First-principles data

HSE run on an O vacancy near the interface of amorphous Al2O3 on amorphous InGaZn4O7, 2.1 Å into the amorphous Al2O3 from interface 2, at a site bonded to 3 Al (remark: one site in one model; one charge is only metastable; a nearby site is lower; a lower state of another sort isn't counted; not converged with the cell's size; a lower structure may be missing; this method missed its lab check) finished: (+2/+1) charge transition level above the VBM of amorphous InGaZn4O7 = 3.54 eV, separation between the amorphous InGaZn4O7 conduction-band edge and the +2/+1 trap level, E_C − E_t = -1.07 eV, (+2/+1) charge transition level above the VBM of amorphous Al2O3 = 3.52 eV, separation between the amorphous Al2O3 conduction-band edge and the +2/+1 trap level, E_C − E_t = 1.92 eV, (+2/0) charge transition level above the VBM of amorphous InGaZn4O7 = 2.84 eV, separation between the amorphous InGaZn4O7 conduction-band edge and the +2/0 trap level, E_C − E_t = -0.37 eV
r2SCAN on r2SCAN+rVV10 geometries run on α-cristobalite SiO2(101) with 4.9 single silanols per nm², Mo atom (in Cl4Mo; bonded to 4 Cl, and to O of the surface) of the adsorbed product of the step O-H* + MoCl5 → O-MoCl4* + HCl, coverage 0.61 per nm² (remark: the product may have lower forms) finished: Bader atomic charge q(Mo) in the electronic ground state = 2.18 e, ground-state local spin moment of Mo = 0.81 Bohr magnetons
scalar-relativistic Hartree-Fock run on P + V system (two neutral atoms in free space), lowest-lying state found, measured from the free-atom dissociation limit (remark: not checked against measurements) finished: V(r = 0.45 Å) = 1007.7 eV, V(r = 0.5 Å) = 754.9 eV, V(r = 0.6 Å) = 451.6 eV, V(r = 0.7 Å) = 288.9 eV, V(r = 0.8 Å) = 183.0 eV, V(r = 0.9 Å) = 113.0 eV
r²SCAN run on amorphous In-Ga oxide (In:Ga = 1:1), Ga atom (neighbours O at 1.85, 1.86 and 1.87 Å; nearest metal In at 3.02 Å; 1.77 Å from the defect) with the most spin in its sphere at an O vacancy holding one H (charge 0; as H on metal; the missing O was bonded to 3 Ga; nearest metals Ga at 1.8 Å, In at 2.0 Å, Ga at 2.7 Å, Ga at 3.3 Å and Ga at 3.4 Å) (remark: a learned potential made the glass; this form is never the stable one in HSE06) finished: integrated s spin density within the atom's PAW sphere = 0.079 electrons, on-site p spin magnetisation within the PAW radius = 0.105 electrons, atomic d spin population ρ_d within the PAW radius = 0.007 electrons
ωB97M-V//ωB97X-D3(BJ) run on dissociative ionization of gaseous Si(SiH3) to Si + SiH3⁺ + 2 e⁻ by electron impact (remark: not checked against measurements) finished: thermodynamic threshold energy at 0 K = 10.51 eV
optB88-vdW//rev-vdW-DF2 run on adlayer of cod on Si-terminated PtSi(011) (axes b < a < c), 1.58 nm² cell, cod: 1,5-cyclooctadiene (remark: not checked against measurements) finished: adsorption energy per adsorbate averaged over the adlayer, 0.6 per square nanometre, negative if bound = -1.96 eV, adsorption energy per adsorbate averaged over the adlayer, 1.9 per square nanometre, negative if bound = -2.05 eV, adsorption energy per adsorbate averaged over the adlayer, 2.5 per square nanometre, negative if bound = -2.10 eV, adsorption energy per adsorbate averaged over the adlayer, 3.2 per square nanometre, negative if bound = -1.71 eV
optB88-vdW//rev-vdW-DF2 run on reaction Al(CH3)3* → Al(CH3)2* + CH3* on Al-terminated θ-CuAl2(001) precovered with 15.7 Al per nm², cell cross-section 1.46 nm^2 (remark: the same calculation in rev-vdW-DF2 missed its lab check on clean surfaces' barriers; the surface itself rearranges) finished: E_a of the reverse step, with the products adsorbed apart as the reference = 0.38 eV, transition-state energy referenced to the vapor-phase reactant = -0.91 eV, ΔE_TS relative to the clean surface (gas-phase reference for both) = -0.11 eV
optB88-vdW//rev-vdW-DF2 run on reaction Co(acac)2(g) + 2/3 Si3H8(g) → CoSi2(s) + 2 CH3CCH(g) + 2 HCHO(g) + 2 CO(g) + 11/3 H2(g), acac: acetylacetonate (remark: this method missed its lab check, putting depositions too far uphill) finished: reaction energy from total electronic energies = 6.77 eV, ΔG at 200 °C with each gas at 1 bar = 0.47 eV, ΔG at 300 °C with each gas at 1 bar = -0.66 eV, ΔG at 400 °C with each gas at 1 bar = -1.80 eV